r²SCAN gives the InP(110)/VPt3 interface an interface energy of 0.14 J/m².
r²SCAN with HSE06 band edges gives amorphous ZrO2 with a crystalline Nb3Os metal gate (remark: a learned potential made the glass; doubtful) a hole barrier of 4.019 eV.